{"formula": "WCoIr", "sg": "Imma", "xc": "vdW-DF-cx", "remark": "doubtful: it includes the strain energy of another functional's geometry", "E_mix (ref. WCo₂ and WIr₂, both Fd-3m) [meV per atom]": -99.50}